DFT-PBE run on Pb2SnS2Se in Cm finished: calculated band-gap energy = 0.43 eV